DFT results

[DFT (r2SCAN)] monoclinic Mn5Si2 (C2/m) (remark: doubtful): net spin moment = 0.30 Bohr magnetons per atom
[DFT (PBEsol)] tetragonal Pd4MnSc5 (P4/mmm), ↑↓↑↓ spin stacking of (100) planes: net spin moment = 0.00 Bohr magnetons per atom
[DFT (r2SCAN)] Pt5NiAu4 (P4/mmm): net spin moment = 0.19 Bohr magnetons per atom
[PBEsol+SOC] CrTi2SiC4 (P3m1): net spin moment = 0.25 Bohr magnetons per atom
[LDA+SOC] spinel V2MgO4 (Fd-3m) (remark: not the ground state): net spin moment = 0.45 Bohr magnetons per atom
[v2-sregTM] cubic Co3W (Pm-3n), FM spin arrangement: net spin moment = 0.67 Bohr magnetons per atom
[DFT (r2SCAN)] hexagonal SnMnScN (P-6m2): net spin moment = 1.02 Bohr magnetons per atom
[SOGGA11] cubic NiRuMo2Si2 (F-43m): net spin moment = 0.00 Bohr magnetons per atom
[r2SCAN+D3(BJ)] trigonal VTi3S3Se5 (P3m1), +1.5% [1-100] uniaxial strain: net spin moment = 0.09 Bohr magnetons per atom
[TASK] MnCrAl6 (P4/mmm): net spin moment = 0.60 Bohr magnetons per atom
[PBEsol+SOC] orthorhombic FeCu5 (Cmmm): net spin moment = 0.46 Bohr magnetons per atom
[DFT (PBEsol)] tetragonal RhCrMo2N (P4/mmm): net spin moment = 0.13 Bohr magnetons per atom
[AM05] orthorhombic Mn2N (dimanganese nitride) (Pnnm): net spin moment = 1.39 Bohr magnetons per atom
[mBEEF] orthorhombic FeAu2GeSe4 (Pmn21) (remark: not the ground state): net spin moment = 0.46 Bohr magnetons per atom
[hybrid DFT (HSE06)] monoclinic nickel tungstate (remark: not the ground state): net spin moment = 0.33 Bohr magnetons per atom
[DFT (LDA)] orthorhombic Ru3Cr5 (Cmmm): net spin moment = 0.00 Bohr magnetons per atom
[optB88-vdW+U+SOC] hexagonal Fe2YC6 (P6/mmm), fixed YFe2O6 cell: net spin moment = 0.77 Bohr magnetons per atom
[DFT (LDA)] paramontroseite vanadium dioxide (Pnma), +1% [001] uniaxial strain: net spin moment = 0.33 Bohr magnetons per atom
[r2SCAN+rVV10] TiCo2Ge (Fm-3m): net spin moment = 0.50 Bohr magnetons per atom [experiment: saturation moment per atom = 0.5 μB (low temperature compared to Tc, SQUID magnetometry)]
[BEEF-vdW] orthorhombic Ir2Co4TaTi (Pmm2): net spin moment = 0.31 Bohr magnetons per atom
[HSEsol] rhombohedral NiInF6 (R-3), ↑↓↑↓ spin stacking of (10-11) planes: net spin moment = 0.00 Bohr magnetons per atom
[DFT (PBEsol)] tetragonal GaFeCr2N (P4/mmm), (001)-plane biaxial strain: -1.2%: net spin moment = 0.28 Bohr magnetons per atom
[DFT (PBEsol)] trigonal AgFeTaO6 (P312): net spin moment = 0.27 Bohr magnetons per atom
[WC] tetragonal GaPu (I4/mmm): net spin moment = 2.71 Bohr magnetons per atom
[DFT (r2SCAN)] orthorhombic NiPdFe3Mn3 (Cmcm): net spin moment = 2.58 Bohr magnetons per atom
[optB88-vdW] cubic MnTiF6 (manganese hexafluorotitanate) (Fm-3m): net spin moment = 0.62 Bohr magnetons per atom
[r2SCAN+D3(BJ)] orthorhombic Ti2ScAs (Cmcm): net spin moment = 0.38 Bohr magnetons per atom
[WC] orthorhombic PtCo2 (Cmcm), ↑↑↓↓ spin order: net spin moment = 0.00 Bohr magnetons per atom
[hybrid DFT (HSE06)] MoAgCl6 (R-3), -1% uniaxial strain along [1-100]: net spin moment = 0.12 Bohr magnetons per atom
[DFT (r2SCAN)] rhombohedral Fe3N2 (R-3c), 120° spin structure: net spin moment = 0.00 Bohr magnetons per atom
[r2SCAN+SOC] orthorhombic CoPdRhZr (Pmmm): net spin moment = 0.42 Bohr magnetons per atom
[DFT (PBEsol)] trigonal Cu2Pt2Co (P-3m1), +1.2% [0001] uniaxial strain: net spin moment = 0.43 Bohr magnetons per atom